Computed values

Formula; Symmetry; System; measured; Theory; Remark; Result
La3AlO6; R32; -; -; DFT-PBEsol; doubtful; hole eff. mass (directional harmonic avg.) 2.442 mₑ
Ga4 S1 Se2 Te1; P3m1; -; -; r2SCAN+D3(BJ); -; hole eff. mass (directional harmonic avg.) 0.273 mₑ
ordered Cd0.25Zn0.75Te; Cm; biaxially strained by -2.25% in the (001) plane, cell otherwise fixed; -; GLLB-SC; -; hole eff. mass (directional harmonic avg.) 0.227 mₑ
Br2 Ge1 La2; R-3m; constrained to the La2GeI2 lattice; -; r2SCAN+D3(BJ); doubtful; hole eff. mass (directional harmonic avg.) 1.060 mₑ
Ca1 O6 Sn1 Sr1 Ti1; I-4; -; -; DFT-PBE; doubtful; hole eff. mass (directional harmonic avg.) 2.191 mₑ
WSi2O6; C222; -; -; DFT-PBE; doubtful: the gap is so narrow that the bands may be inverted; hole eff. mass (directional harmonic avg.) 1.308 mₑ
Cl1 Li4 N1; R-3m; -; -; GLLB-SC; doubtful; hole eff. mass (directional harmonic avg.) 1.292 mₑ
6H-SiC; P63mc; (10-10) biaxial strain, ε = -1%; SiC (6H, P63mc): hole mass 1 m_e (p-type, Hall measurements); DFT-PBE; -; "hole eff. mass (directional harmonic avg.) 0.639 mₑ; strain energy Es 3.712 meV/atom; mean in-plane stress σ∥ (positive = tensile) -5.525 GPa"
Sn2GeSiO8; Cmmm; +0.75% uniaxial strain along [010]; -; DFT-PBEsol; doubtful: the differences between the cells may be largely numerical noise or rounding; hole eff. mass (directional harmonic avg.) 1.380 mₑ
Al5BP6; Cm; -; -; DFT (r2SCAN); -; hole eff. mass (directional harmonic avg.) 0.353 mₑ
Cs2 Se1; P63/mmc; under an applied pressure of 2 GPa; -; DFT-PBE; -; hole eff. mass (directional harmonic avg.) 0.810 mₑ
ordered Ga0.5Al0.5N; Pmn21; -; -; DFT-PBEsol; -; hole eff. mass (directional harmonic avg.) 0.617 mₑ
Al3 Cd1 Ga1 O8 Zn1; R3m; -; -; DFT (LDA); -; hole eff. mass (directional harmonic avg.) 0.992 mₑ
La2Zr2O7; Fd-3m; -2.4% uniaxial strain along [001]; -; SCAN; -; hole eff. mass (directional harmonic avg.) 0.827 mₑ
Al1 In2 N8 Sc5; P2; biaxially strained by -2.25% in the (001) plane, cell otherwise fixed; -; mBJ; -; hole eff. mass (directional harmonic avg.) 0.919 mₑ
Cu2GaAlS4; I-4; +1.5% biaxial strain in the (001) plane; -; vdW-DF2; -; "hole eff. mass (directional harmonic avg.) 0.550 mₑ; strain energy Es 2.348 meV/atom; mean in-plane stress σ∥ (positive = tensile) 1.190 GPa"
scheelite-type ZrSiO4; -; -; -; DFT-PBEsol; doubtful; hole eff. mass (directional harmonic avg.) 1.465 mₑ
H1 P1 Sr2; P3m1; -; -; DFT-PBE; doubtful; hole eff. mass (directional harmonic avg.) 4.535 mₑ
Hf2ZrTiO8; C222; +3.6% biaxial strain in the (001) plane, other dimensions held; -; DFT-PBEsol; doubtful; hole eff. mass (directional harmonic avg.) 2.240 mₑ
Sn2ZrTiO6; Amm2; -; -; DFT-PBE; -; hole eff. mass (directional harmonic avg.) 0.547 mₑ
ordered AlAs0.75Sb0.25; Pmm2; -; -; DFT-PBEsol; doubtful; hole eff. mass (directional harmonic avg.) 0.362 mₑ
zinc-blende ZnSe; F-43m; (001) biaxial strain, ε = +3.6%; unstrained ZnSe (zincblende, F-43m): hole mass 0.6 m_e; DFT-PBEsol; -; "hole eff. mass (directional harmonic avg.) 0.197 mₑ; strain energy Es 12.81 meV/atom; mean in-plane stress σ∥ (positive = tensile) 2.522 GPa"
ordered GeS0.5Se0.5; Pmn21; biaxially strained by +2.4% in the (010) plane, cell otherwise fixed; -; DFT (LDA); doubtful; hole eff. mass (directional harmonic avg.) 0.358 mₑ
double perovskite Cs2AgInF6; -; -; -; DFT (r2SCAN); doubtful; hole eff. mass (directional harmonic avg.) 2.171 mₑ
Cl1 N1 Pb1 Zn1; P3m1; -; -; TASK; -; hole eff. mass (directional harmonic avg.) 1.414 mₑ
ordered Sn0.125Si0.875C; P3m1; (0001) biaxial strain, ε = -2.4%; -; DFT-PBEsol; -; "hole eff. mass (directional harmonic avg.) 0.600 mₑ; strain energy Es 22.45 meV/atom; mean in-plane stress σ∥ (positive = tensile) -14.26 GPa"
hexagonal InGaO3; P63/mmc; ε_[0001] = -1.5%, uniaxial; -; DFT-PBEsol; -; "hole eff. mass (directional harmonic avg.) 1.516 mₑ; strain energy Es 1.673 meV/atom; uniaxial stress (tension positive) -2.879 GPa"
O6 Si2 Sn1; C2; biaxially strained by -2.25% in the (001) plane, cell otherwise fixed; -; DFT-PBEsol; -; "hole eff. mass (directional harmonic avg.) 3.008 mₑ; strain energy Es 3.790 meV/atom; mean in-plane stress σ∥ (positive = tensile) -1.603 GPa"
Hf1 O8 Ti1 Zr2; I-42m; ε_[100] = +1.5%, uniaxial; -; DFT-PBEsol; -; "hole eff. mass (directional harmonic avg.) 1.600 mₑ; strain energy Es 2.406 meV/atom; uniaxial stress (tension positive) 5.028 GPa"
ScIn4Al3N8; Pm; -; -; mBJ; -; hole eff. mass (directional harmonic avg.) 0.852 mₑ
Mo2 S1 Se2 Te1; P3m1; (0001) biaxial strain, ε = +0.75%; -; PBE+D3(BJ); -; "hole eff. mass (directional harmonic avg.) 0.905 mₑ; strain energy Es 1.346 meV/atom; mean in-plane stress σ∥ (positive = tensile) 1.565 GPa"
In1 O6 Sc3; Pm; under an applied pressure of 8 GPa; -; rev-vdW-DF2; doubtful; hole eff. mass (directional harmonic avg.) 1.419 mₑ